{"formula": "KZnAs", "sg": "Pnma", "xc": "the Wannier-Mott model (on r2SCAN's masses and permittivity)", "radius of the exciton by the Wannier-Mott model [Å]": 85.1, "binding energy of the exciton by the Wannier-Mott model [eV]": 0.008}
{"formula": "Sr14Sn3As12", "sg": "R3", "xc": "the Wannier-Mott model (on r2SCAN's masses and permittivity)", "radius of the exciton by the Wannier-Mott model [Å]": 5.8, "binding energy of the exciton by the Wannier-Mott model [eV]": 0.131}
{"formula": "CuHg3Te2I3", "sg": "P1", "xc": "the Wannier-Mott model (on r2SCAN's masses and permittivity)", "radius of the exciton by the Wannier-Mott model [Å]": 35.6, "binding energy of the exciton by the Wannier-Mott model [eV]": 0.026}
{"formula": "defect chalcopyrite cadmium gallium selenide", "sg": "I-4", "xc": "the Wannier-Mott model (on r2SCAN's masses and permittivity)", "radius of the exciton by the Wannier-Mott model [Å]": 29.6, "binding energy of the exciton by the Wannier-Mott model [eV]": 0.037}
{"formula": "CsCuZnS2", "sg": "I-4m2", "xc": "the Wannier-Mott model (on r2SCAN's masses and permittivity)", "radius of the exciton by the Wannier-Mott model [Å]": 12.6, "binding energy of the exciton by the Wannier-Mott model [eV]": 0.110}
{"formula": "LiBaInAs2", "sg": "I-4m2", "xc": "the Wannier-Mott model (on r2SCAN's masses and permittivity)", "radius of the exciton by the Wannier-Mott model [Å]": 68.2, "binding energy of the exciton by the Wannier-Mott model [eV]": 0.009}
{"formula": "tetragonal BiOBr", "sg": "P4/nmm", "xc": "the Wannier-Mott model (on r2SCAN's masses and permittivity)", "radius of the exciton by the Wannier-Mott model [Å]": 12.5, "binding energy of the exciton by the Wannier-Mott model [eV]": 0.093}
{"formula": "CuInSi2As4", "sg": "I-4", "xc": "the Wannier-Mott model (on r2SCAN's masses and permittivity)", "radius of the exciton by the Wannier-Mott model [Å]": 110.2, "binding energy of the exciton by the Wannier-Mott model [eV]": 0.005}
{"formula": "RbNbO2", "sg": "P63/mmc", "xc": "the Wannier-Mott model (on r2SCAN's masses and permittivity)", "radius of the exciton by the Wannier-Mott model [Å]": 9.3, "binding energy of the exciton by the Wannier-Mott model [eV]": 0.100}
{"formula": "Cu6WSiSe8", "sg": "F-43m", "xc": "the Wannier-Mott model (on r2SCAN's masses and permittivity)", "radius of the exciton by the Wannier-Mott model [Å]": 28.1, "binding energy of the exciton by the Wannier-Mott model [eV]": 0.033}
{"formula": "antimony telluroiodide", "sg": "Pnma", "xc": "the Wannier-Mott model (on r2SCAN's masses and permittivity)", "radius of the exciton by the Wannier-Mott model [Å]": 34.2, "binding energy of the exciton by the Wannier-Mott model [eV]": 0.017}
{"formula": "Li2BaSnSe4", "sg": "I-42m", "xc": "the Wannier-Mott model (on r2SCAN's masses and permittivity)", "radius of the exciton by the Wannier-Mott model [Å]": 9.7, "binding energy of the exciton by the Wannier-Mott model [eV]": 0.139}
{"formula": "CsHgBr3", "sg": "P3121", "xc": "the Wannier-Mott model (on r2SCAN's masses and permittivity)", "radius of the exciton by the Wannier-Mott model [Å]": 4.3, "binding energy of the exciton by the Wannier-Mott model [eV]": 0.415}
{"formula": "CsK2Sb", "sg": "Fm-3m", "xc": "the Wannier-Mott model (on r2SCAN's masses and permittivity)", "radius of the exciton by the Wannier-Mott model [Å]": 24.1, "binding energy of the exciton by the Wannier-Mott model [eV]": 0.049}
{"formula": "Pb2InBr5", "sg": "I4/mcm", "xc": "the Wannier-Mott model (on r2SCAN's masses and permittivity)", "radius of the exciton by the Wannier-Mott model [Å]": 8.0, "binding energy of the exciton by the Wannier-Mott model [eV]": 0.157}
{"formula": "LiCu3Te2", "sg": "R-3m", "xc": "the Wannier-Mott model (on r2SCAN's masses and permittivity)", "radius of the exciton by the Wannier-Mott model [Å]": 61.4, "binding energy of the exciton by the Wannier-Mott model [eV]": 0.010}
{"formula": "ordered TlI0.5Br0.5", "sg": "Fm-3m", "xc": "the Wannier-Mott model (on r2SCAN's masses and permittivity)", "radius of the exciton by the Wannier-Mott model [Å]": 25.9, "binding energy of the exciton by the Wannier-Mott model [eV]": 0.045}
{"formula": "chalcopyrite copper indium sulfide", "sg": "I-42d", "xc": "the Wannier-Mott model (on r2SCAN's masses and permittivity)", "radius of the exciton by the Wannier-Mott model [Å]": 79.9, "binding energy of the exciton by the Wannier-Mott model [eV]": 0.010}
{"formula": "RbNaTe", "sg": "P4/nmm", "xc": "the Wannier-Mott model (on r2SCAN's masses and permittivity)", "radius of the exciton by the Wannier-Mott model [Å]": 11.0, "binding energy of the exciton by the Wannier-Mott model [eV]": 0.167}
{"formula": "radium selenide", "sg": "Cmcm", "xc": "the Wannier-Mott model (on r2SCAN's masses and permittivity)", "radius of the exciton by the Wannier-Mott model [Å]": 11.0, "binding energy of the exciton by the Wannier-Mott model [eV]": 0.123}
{"formula": "InSn2I5", "sg": "I4/mcm", "xc": "the Wannier-Mott model (on r2SCAN's masses and permittivity)", "radius of the exciton by the Wannier-Mott model [Å]": 19.1, "binding energy of the exciton by the Wannier-Mott model [eV]": 0.049}
{"formula": "Rb7Au5O2", "sg": "Immm", "xc": "the Wannier-Mott model (on r2SCAN's masses and permittivity)", "radius of the exciton by the Wannier-Mott model [Å]": 6.2, "binding energy of the exciton by the Wannier-Mott model [eV]": 0.272}
{"formula": "Zn2PN3", "sg": "Cmc2_1", "xc": "the Wannier-Mott model (on r2SCAN's masses and permittivity)", "radius of the exciton by the Wannier-Mott model [Å]": 10.4, "binding energy of the exciton by the Wannier-Mott model [eV]": 0.137}
{"formula": "molybdenum diselenide", "sg": "P-6m2", "xc": "the Wannier-Mott model (on r2SCAN's masses and permittivity)", "radius of the exciton by the Wannier-Mott model [Å]": 10.1, "binding energy of the exciton by the Wannier-Mott model [eV]": 0.072}
{"formula": "KMgSb", "sg": "F-43m", "xc": "the Wannier-Mott model (on r2SCAN's masses and permittivity)", "radius of the exciton by the Wannier-Mott model [Å]": 51.4, "binding energy of the exciton by the Wannier-Mott model [eV]": 0.018}
{"formula": "KCuTe", "sg": "P6_3/mmc", "xc": "the Wannier-Mott model (on r2SCAN's masses and permittivity)", "radius of the exciton by the Wannier-Mott model [Å]": 32.6, "binding energy of the exciton by the Wannier-Mott model [eV]": 0.036}
{"formula": "Na2PtS2", "sg": "Cmc2_1", "xc": "the Wannier-Mott model (on r2SCAN's masses and permittivity)", "radius of the exciton by the Wannier-Mott model [Å]": 4.1, "binding energy of the exciton by the Wannier-Mott model [eV]": 0.328}
{"formula": "Li5SbS4", "sg": "Cmc2_1", "xc": "the Wannier-Mott model (on r2SCAN's masses and permittivity)", "radius of the exciton by the Wannier-Mott model [Å]": 15.9, "binding energy of the exciton by the Wannier-Mott model [eV]": 0.086}
{"formula": "Ag3SbSe4", "sg": "Pmn2_1", "xc": "the Wannier-Mott model (on r2SCAN's masses and permittivity)", "radius of the exciton by the Wannier-Mott model [Å]": 58.1, "binding energy of the exciton by the Wannier-Mott model [eV]": 0.012}
{"formula": "rubidium auride", "sg": "P2_12_12_1", "xc": "the Wannier-Mott model (on r2SCAN's masses and permittivity)", "radius of the exciton by the Wannier-Mott model [Å]": 13.1, "binding energy of the exciton by the Wannier-Mott model [eV]": 0.073}
{"formula": "chalcopyrite-type NaPN2", "xc": "the Wannier-Mott model (on r2SCAN's masses and permittivity)", "radius of the exciton by the Wannier-Mott model [Å]": 2.7, "binding energy of the exciton by the Wannier-Mott model [eV]": 0.706}
{"formula": "Li3As", "sg": "P63/mmc", "xc": "the Wannier-Mott model (on r2SCAN's masses and permittivity)", "radius of the exciton by the Wannier-Mott model [Å]": 21.2, "binding energy of the exciton by the Wannier-Mott model [eV]": 0.052}